DFT results

With HSE06, we obtain for a neutral palladium antisite on the silver site in Ag2 F6 Ga1 Pd1 (space group #2) (30 atoms per supercell) (remark: doubtful: the average over energy may be far from the value at the Fermi level itself, and can even change the other way) a D(E) averaged from about 0.4 eV below to about 0.4 eV above E_F of 0.187 states/eV per atom.
Calculations on Nb2Mn2Ni2AlGa (space group P-4m2) with TPSS yield a D(E) averaged from about 0.4 eV below to about 0.4 eV above E_F of 0.817 states/eV per atom.
Calculations on B3 Pd7 (space group #186) with rMS-RPBEl yield a D(E) averaged from about 0.4 eV below to about 0.4 eV above E_F of 0.341 states/eV per atom.
With PBEsol, we obtain for Rh3Zn2Al (space group Cmmm) a D(E) averaged from about 0.4 eV below to about 0.4 eV above E_F of 0.443 states/eV per atom, a Hill shear modulus of 97.80 GPa, a Young's modulus (Voigt–Reuss–Hill average) of 253.2 GPa, a VRH Poisson's ratio of 0.295, a speed of sound (longitudinal, polycrystalline) of 5.840 km s⁻¹ and a transverse wave speed c_T in a polycrystalline solid of 3.151 km s⁻¹.
With r²SCAN, we obtain for a neutral Mg-on-Ga antisite in SrMg2AuGa (space group I4mm) (25-atom cell) a D(E) averaged from about 0.4 eV below to about 0.4 eV above E_F of 0.520 states/eV per atom.
Calculations on TiN (space group P-62m) with r²SCAN yield a D(E) averaged from about 0.4 eV below to about 0.4 eV above E_F of 0.658 states/eV per atom.
With rev-vdW-DF2, we obtain for a neutral missing tin atom in Pt1 Rh2 Sn1 (space group #123) (32 atoms per supercell) a D(E) averaged from about 0.4 eV below to about 0.4 eV above E_F of 0.975 states/eV per atom.
Calculations on A15 Ta3Sn with r2SCAN-L yield a D(E) averaged from about 0.4 eV below to about 0.4 eV above E_F of 1.011 states/eV per atom.
Calculations on Ag1 La2 P4 Pd3 (space group #115) with PBEsol yield a D(E) averaged from about 0.4 eV below to about 0.4 eV above E_F of 0.325 states/eV per atom.
Calculations on As1 Hf1 (space group #160) with optB88-vdW yield a D(E) averaged from about 0.4 eV below to about 0.4 eV above E_F of 0.286 states/eV per atom.
Calculations on a neutral Ge vacancy (next to 4 Si) in Ge3Si7C2 (space group Cm) (36-atom cell) with HSE06 yield a D(E) averaged from about 0.4 eV below to about 0.4 eV above E_F of 0.050 states/eV per atom.
Calculations on Ta substituting for Pt in PtCoO2 (space group R-3m) (1 in 7) with HSE06 (remark: doubtful: the average over energy may be far from the value at the Fermi level itself, and can even change the other way) yield a D(E) averaged from about 0.4 eV below to about 0.4 eV above E_F of 0.118 states/eV per atom.
With AM05, we obtain for B1 Ni2 Pd1 (space group #63) a D(E) averaged from about 0.4 eV below to about 0.4 eV above E_F of 0.729 states/eV per atom.
Calculations on selenium-site sulfur in Ga2 Se1 Y2 (space group #166) (site fraction 1/7) with HSEsol yield a D(E) averaged from about 0.4 eV below to about 0.4 eV above E_F of 0.187 states/eV per atom.
Calculations on a neutral missing oxygen atom (next to 2 Hf) in Ba3 Hf2 O9 V1 (space group #164) (30 atoms per supercell) with r²SCAN (remark: doubtful) yield a D(E) averaged from about 0.4 eV below to about 0.4 eV above E_F of 0.175 states/eV per atom.
With HSE06, we obtain for Sc9Bi3CN2 (space group P-3m1) a D(E) averaged from about 0.4 eV below to about 0.4 eV above E_F of 0.627 states/eV per atom and an excess enthalpy over a mechanical mixture of Pm-3m Sc3BiN and Pm-3m Sc3BiC of -3.118 meV/atom.
With PBEsol, we obtain for Al substituting for Ga (8-fold site) in CaRhGa3 (space group I4mm) (1 in 15) a D(E) averaged from about 0.4 eV below to about 0.4 eV above E_F of 0.474 states/eV per atom.
Calculations on a neutral missing silver atom in Ag3 Ga3 Mg1 (space group #148) (28 atoms per supercell) with r2SCAN+D4 yield a D(E) averaged from about 0.4 eV below to about 0.4 eV above E_F of 0.255 states/eV per atom.
Calculations on a neutral missing germanium atom (site 3 of 4) in ordered Sn0.5Si2.5Ge2C (space group #156) (36 atoms per supercell) with r2SCAN+SOC yield a D(E) averaged from about 0.4 eV below to about 0.4 eV above E_F of 0.180 states/eV per atom.
With r²SCAN, we obtain for aluminum-site iron (next to 8 Al and 4 W) in Al10 Cu1 Pt1 W4 (space group #139) (10% Fe doping) a D(E) averaged from about 0.4 eV below to about 0.4 eV above E_F of 0.432 states/eV per atom, a spin polarization around the Fermi energy of -9.39 %, a total spin magnetic moment of the cell of 4.769 Bohr magnetons and a largest on-site spin moment of 3.116 Bohr magnetons.
Calculations on Si1 Ta3 (space group #82) with PBEsol yield a D(E) averaged from about 0.4 eV below to about 0.4 eV above E_F of 0.666 states/eV per atom.
Calculations on hexagonal BaFeO3 with vdW-DF yield a D(E) averaged from about 0.4 eV below to about 0.4 eV above E_F of 0.238 states/eV per atom, a spin polarization around the Fermi energy of -78.94 % and a largest on-site spin moment of 3.548 Bohr magnetons.
With r2SCAN+rVV10, we obtain for selenium-site iodine (next to 3 Mn and 1 Ti) in Mn2 Se4 Ti1 (space group #1) (site fraction 1/20) a D(E) averaged from about 0.4 eV below to about 0.4 eV above E_F of 0.353 states/eV per atom, a spin polarization around the Fermi energy of 64.36 %, a total spin magnetic moment of the cell of 50.99 Bohr magnetons and a largest on-site spin moment of 4.483 Bohr magnetons.
With PBEsol, we obtain for magnesium-site lithium (next to 1 Au, 8 Mg and 3 Pt) in Au2 Mg7 Pt2 (space group #44) (2.86% Li doping) a D(E) averaged from about 0.4 eV below to about 0.4 eV above E_F of 0.344 states/eV per atom.